Ba2ZrSnN4 [I-4]
functional: PBEsol
electron effective mass m*: 0.43 m_e

ScPdCuGe2 [I-4m2], -2.4% biaxial strain in the (001) plane
functional: r2SCAN+D3(BJ)-ATM
density of states within about 0.2 eV of the Fermi energy: 0.348 states/eV per atom
strain energy: 10.07 meV atom⁻¹
average in-plane normal stress (+ tensile, − compressive): -4.287 GPa

cubic Hf3Sb [Pm-3m]
functional: rev-vdW-DF2
heat of formation: -0.27 eV/atom

Cu2GeSSe2 [Cmc21]
functional: HISS
atomic volume: 20.5 Å³ per atom